Simulation summary

Calculations on Ga3NP2 (I-4m2) (+1.5% (001) biaxial strain, out-of-plane dimension fixed) with GGA-PBEsol (remark: doubtful) yield a mean in-plane stress, positive in tension of 3.260 GPa.